Simulation summary

non-crystalline SiO₂ with 4.1 surface OH per nm², reaction O-H* + Si(nPr)Cl3 → O-Si(nPr)Cl2* + HCl (first ligand exchange), surface supercell of 1.45 nm²
functional: transition-state theory on ωB97M-V//r2SCAN+rVV10
remark: r2SCAN+rVV10 missed its lab check on barriers; a higher saddle may lie on the way; one patch of a glass that a learned potential made
log10 of the rate constant of crossing the barrier in s⁻¹ (from the adsorbed state, 300 °C): -0.3
log10 of the rate constant of crossing the barrier in s⁻¹ (from the adsorbed state, 400 °C): 1.4

subsurface N_i in RuAl(100) (Al termination), 7 N* per cell, areal density 9.8 nm⁻², weakest-binding one moved to its minimum-energy site 2.15–4.3 Å under the surface, other N* staying adsorbed
functional: rev-vdW-DF2
largest displacement of a host atom (in the cell, from all its N atoms together): 0.59 Å
strain energy of the host lattice (in the cell, from all its N atoms together): 5.43 eV

amorphous indium gallium zinc oxide with an atomic ratio of In:Ga:Zn = 1:3:6, O atom (bonded to 2 Ga and 1 Zn; 2.94 Å from the defect) at an O vacancy holding two H (charge +2; as one H on metal and a hydroxyl; the missing O was bonded to 1 Ga and 3 Zn; nearest metals Ga at 1.8 Å, Zn at 2.1 Å, Zn at 2.3 Å, Zn at 2.8 Å and Zn at 3.3 Å)
functional: r²SCAN
remark: not checked against measurements; a learned potential made the glass; the structure isn't a minimum in HSE06; without the cell's charged background, about 0.2 eV higher per unit of positive charge; with the core hole its sign may differ
initial-state O 1s binding-energy shift (relative to its element's mean in the defect-free film): 0.06 eV
initial-state O 1s binding-energy shift (relative to the same atom without the defect): 0.03 eV

polar dissociation of an isolated WOCl₄(AsH₃) molecule to WOCl₄⁻ and AsH₃⁺ by electron impact
functional: r2SCAN-D4//ωB97X-D3(BJ)
remark: not checked against measurements
thermochemical threshold energy at 0 K: 6.63 eV

HfO₂ in the tetragonal P42/nmc phase with 6.25% cerium substitution on the cation sublattice, -1% biaxial strain relative to the polar phase's (111) plane, lowest-energy orientation for this phase, one Hf₃₀Ce₂O₆₄ SQS cell
functional: LDA
remark: the same calculation in r2SCAN+rVV10 missed its lab check; the tetragonal cell is distorted, and is tetragonal only on average
mean static permittivity (at fixed strain): 19.8
static permittivity normal to the film (at fixed strain, with its fourfold axis at about 55° to the film's normal): 14.4
lowest principal static permittivity (at fixed strain): 14.0
middle principal static permittivity (at fixed strain): 15.0
highest principal static permittivity (at fixed strain): 30.3

gaseous TaF5(CO)⁻, doublet, anion of: carbonylpentafluorotantalum
functional: ωB97X-D3(BJ)
largest F-Ta-F angle: 170 degrees

the reaction HCOO* → HCO* + O* on Ni(111)
functional: harmonic transition-state theory on r2SCAN+rVV10//rev-vdW-DF2
remark: the same calculation in rev-vdW-DF2 missed its lab check on barriers
log10 of the forward rate constant in s⁻¹ (200 °C): 1.6
log10 of the forward rate constant in s⁻¹ (300 °C): 3.5
log10 of the forward rate constant in s⁻¹ (400 °C): 4.8
log10 of the backward rate constant in s⁻¹ (300 °C, per site at unit coverages): 7.5

diamond cubic silicon (space group #227), C–O defect pair (Cᵢ–Oᵢ), charge +1, spin 1/2, about Cs symmetry, nucleus: Si with 4 Si at 2.32 to 2.36 Å, 3.42 Å from the atom with the most spin, mean of 2 alike
functional: HSE06
remark: sensitive to the k-mesh
net spin on the atom (in its Voronoi cell): 0.039 electrons
net s spin on the atom (in its PAW sphere): 0.003 electrons
net p spin on the atom (in its PAW sphere): 0.016 electrons
net d spin on the atom (in its PAW sphere): 0.001 electrons

non-crystalline TiO₂ with 4.1 surface OH groups per square nanometer, tetrakis(dimethylamido)hafnium adsorbed on a full inhibitor layer of acetic acid (bound by AcOH + OH* → C2H3O2* + H2O; 4.1 per nm²), supercell area of 1.46 nm²
functional: transition-state theory on optB88-vdW//r2SCAN+rVV10
remark: not checked against measurements; one patch of a glass that a learned potential made; with estimated vibrations
log10 of the rate constant of molecular desorption in s⁻¹ (150 °C): 8.8
log10 of the rate constant of molecular desorption in s⁻¹ (250 °C): 11.3
log10 of the rate constant of molecular desorption in s⁻¹ (350 °C): 13.1

an adlayer of AlCl on Al-terminated Al3Ta(110), 1.4 nm² cell
functional: optB88-vdW//rev-vdW-DF2
remark: not checked against measurements; at best metastable in rev-vdW-DF2
mean adsorption energy per adsorbate (negative if bound) (0.7 per nm²): -1.41 eV
mean adsorption energy per adsorbate (negative if bound) (7.2 per nm²): -1.83 eV
mean adsorption energy per adsorbate (negative if bound) (10.8 per nm²): -1.61 eV
mean adsorption energy per adsorbate (negative if bound) (11.5 per nm²): -1.50 eV

cubic W (tungsten) (space group #229), freestanding 0.73-nm-thick (111)-oriented thin film, number of atomic layers N = 8
functional: PBEsol on rescaled r2SCAN geometries
remark: functionals differ widely on its moments
largest atomic magnetic moment: 0.00 μB

aqueous cleavage of the Si-O bond of Si(OH)2-O in the ring Si(OH)2O(SiH2O) (a cluster model of strained SiO2) by water (helped by H3PO4), associative attack at 1 molar etchant, with 3 more water molecules included explicitly
functional: LC-ωPBE-D3(BJ)/SMD//B3LYP-D4
remark: this method missed its lab check
Gibbs energy of the reactant complex relative to the separated reactants (25 °C): 19.6 kJ/mol
Gibbs energy of the first transition state relative to the separated reactants (Si-O forms, 25 °C): 37.2 kJ/mol
Gibbs energy of the intermediate relative to the separated reactants (adduct, 25 °C): 19.0 kJ/mol
Gibbs energy of the product complex relative to the separated reactants (25 °C): -83.5 kJ/mol